a Ge dangling bond (backed by two Ge and one O) near the interface of GeO2 on Ge(001) (0.9 Å into the Ge from interface 1, total charge -1, reaction: Ge-H → bare Ge + H in a nearby bond) was studied in HISS + transition-state theory with a kT/h prefactor (remark: one path at one site in one model; more than one step, with one saddle converged; a carrier stays in the bands, so the reacting atoms have another charge; not checked against measurements), where its log10 of the zero-point-corrected forward rate per second (at 125 °C) equals -14.9, its log10 of the zero-point-corrected forward rate per second (at 400 °C) equals -3.3, its log10 of the zero-point-corrected reverse rate per second (at 125 °C) equals 4.0 and its log10 of the zero-point-corrected reverse rate per second (at 400 °C) equals 7.9.
an O vacancy near the SiO$_2$/polar-GaN interfaces (3.0 Å into the amorphous SiO2 from interface 1, the Ga face, (0001), of GaN against SiO2, total charge +1, reaction: Si-H-Si → Si-Si + H on a nearby anion) was studied in HSE06 + transition-state theory with a kT/h prefactor (remark: one path at one site in one model; not checked against measurements), where its log10 of the zero-point-corrected forward rate per second (at 125 °C) equals -14.2 and its log10 of the zero-point-corrected forward rate per second (at 400 °C) equals -2.9.
Within HISS + transition-state theory with a kT/h prefactor, a regular hafnium–oxygen bond near the interface of HfSiO$_4$ on silicon(001) (1.4 Å into the amorphous HfSiO4 from interface 1, the upper (001) face of Si against HfSiO4, total charge 0, reaction: Hf-O + H2O → Hf-OH + H-O) (remark: one path at one site in one model; the bonds that change differ from those named; not checked against measurements) is found to have a log10 of the zero-point-corrected forward rate per second (at 125 °C) of -7.6, a log10 of the zero-point-corrected forward rate per second (at 400 °C) of 1.0, a log10 of the zero-point-corrected reverse rate per second (at 125 °C) of 8.3 and a log10 of the zero-point-corrected reverse rate per second (at 400 °C) of 10.4.
a Si dangling bond (backed by two Si and one O) near the interface of HfO2 on Si(001) (0.4 Å into the Si from interface 1, the upper (001) face of Si against HfO2, total charge 0, reaction: Si-H + HF → Si-F + H2) was studied in RPBE + transition-state theory with a kT/h prefactor (remark: one path at one site in one model; not checked against measurements), where its log10 of the zero-point-corrected forward rate per second (at 125 °C) equals 6.8, its log10 of the zero-point-corrected forward rate per second (at 400 °C) equals 9.5, its log10 of the zero-point-corrected reverse rate per second (at 125 °C) equals -6.9 and its log10 of the zero-point-corrected reverse rate per second (at 400 °C) equals 1.4.
a near-interfacial As-centered dangling bond in Al$_2$O$_3$-on-In$_{0.5}$Ga$_{0.5}$As(110) (back-bond atoms: 2 Ga, 1 In) (1.0 Å into the In0.5Ga0.5As from interface 1, the upper (110) face of In0.5Ga0.5As against Al2O3, total charge 0, reaction: among the atoms of As• + HCl, a step that breaks As-Ga, Al-O, Al-O, Al-O, Al-Cl and O-H and forms As-Cl, Ga-O, Al-O, Al-H, O-Al, Al-O and Al-H) was studied in HISS + transition-state theory with a kT/h prefactor (remark: one path at one site in one model; a more direct path may be much lower; may include a change elsewhere in the stack; the reactants have a lower arrangement; not checked against measurements), where its log10 of the zero-point-corrected forward rate per second (at 125 °C) equals -20.5 and its log10 of the zero-point-corrected forward rate per second (at 400 °C) equals -6.6.
Within HSE06 + transition-state theory with a kT/h prefactor, an ordinary Si-O bond near the interface of SiO$_2$ with Si(001) (0.7 Å into the amorphous SiO2 from interface 1, total charge 0, reaction: among the atoms of Si-O + HCl, a step that breaks Cl-H and forms Si-Cl and O-H) (remark: one path at one site in one model; a more direct path may be much lower; not checked against measurements) is found to have a log10 of the zero-point-corrected forward rate per second (at 125 °C) of -9.0, a log10 of the zero-point-corrected forward rate per second (at 400 °C) of 0.2, a log10 of the zero-point-corrected reverse rate per second (at 125 °C) of 10.8 and a log10 of the zero-point-corrected reverse rate per second (at 400 °C) of 11.9.
A Si dangling bond (backed by two Si and one Ge, a model of the Pb1 centre) near the interface of SiO$_2$/Si$_{0.5}$Ge$_{0.5}$(001) interface with the Si$_{0.5}$Ge$_{0.5}$ strained to Si (1.0 Å into the Si0.5Ge0.5 from interface 1, total charge -1, reaction: Si-H + H in a bond of the channel → bare Si + H2) was studied in HISS + transition-state theory with a kT/h prefactor (remark: one path at one site in one model; the bonds that change differ from those named; the same calculation in HSE06 missed its lab check), where its log10 of the zero-point-corrected forward rate per second (at 125 °C) equals -3.8 and its log10 of the zero-point-corrected forward rate per second (at 400 °C) equals 3.3.
Within RPBE + transition-state theory with a kT/h prefactor, a near-interface Ga dangling bond with three N back-bonds at SiO$_2$ on both polar faces of Al$_{0.25}$Ga$_{0.75}$N (0.6 Å into the Al0.25Ga0.75N from interface 1, the metal face, (0001), of Al0.25Ga0.75N against SiO2, total charge 0, reaction: among the atoms of Ga-H + NH3, a step that breaks Ga-H, Ga-O and N-H and forms Al-N, Al-H, Ga-O and H-H) (remark: one path at one site in one model; a more direct path may be much lower; the H2 is bound to the site; not checked against measurements) is found to have a log10 of the zero-point-corrected forward rate per second (at 125 °C) of -8.5, a log10 of the zero-point-corrected forward rate per second (at 400 °C) of 0.5, a log10 of the zero-point-corrected reverse rate per second (at 125 °C) of 1.5 and a log10 of the zero-point-corrected reverse rate per second (at 400 °C) of 6.4.
a Si dangling bond (backed by three C) near the interface of SiO2 on the polar faces of 4H-SiC (0.8 Å into the 4H-SiC from interface 1, the Si face, (0001), of 4H-SiC against SiO2, total charge 0, reaction: Si-H → bare Si + H on a nearby anion) was studied in HISS + transition-state theory with a kT/h prefactor (remark: one path at one site in one model; the same calculation in HSE06 missed its lab check), where its log10 of the zero-point-corrected forward rate per second (at 125 °C) equals -27.8 and its log10 of the zero-point-corrected forward rate per second (at 400 °C) equals -10.9.
Within RPBE + transition-state theory with a kT/h prefactor, a regular bond between Ga and O near the interface of amorphous SiO$_2$ on β-phase Ga$_2$O$_3$(-201) (0.0 Å into the β-Ga2O3 from interface 1, total charge 0, reaction: Ga-O + HCl → Ga-Cl + H-O) (remark: one path at one site in one model; the bonds that change differ from those named; not checked against measurements) is found to have a log10 of the zero-point-corrected forward rate per second (at 125 °C) of -4.3, a log10 of the zero-point-corrected forward rate per second (at 400 °C) of 3.0, a log10 of the zero-point-corrected reverse rate per second (at 125 °C) of -5.7 and a log10 of the zero-point-corrected reverse rate per second (at 400 °C) of 2.2.